Computed values

- ZnNi(CN)4 [Cccm]: HSE06 hybrid DFT calculated least direct gap 4.31 eV